{"compound": "amorphous InGaZnO4", "system": "O atom (bonded to 2 In, 1 Ga and 1 Zn; 3.26 Å from the defect) at an O vacancy (charge 0; the missing O was bonded to 3 In and 1 Ga; nearest metals In at 1.9 Å, In at 2.0 Å, In at 2.5 Å, Ga at 2.5 Å and Ga at 2.9 Å)", "method": "HSE06 on r2SCAN geometries", "remark": "such values missed their lab check; a learned potential made the glass", "quadrupole coupling C_Q of ¹⁷O [MHz]": -3.00}